Simulation summary

an unsupported (010) nanosheet comprising 6 cationic layers of m-ZrO$_{2}$ (P21/c) (with 1 × (3 O → 2 N) substitution on each surface per 27 Å² cell) was studied in HSE06 on r2SCAN+rVV10 geometries (remark: not checked against measurements; the k-mesh can miss a band edge), where its E$_{vac}$ − E$_{CBM}$(bulk) averaged over both faces equals 1.48 eV.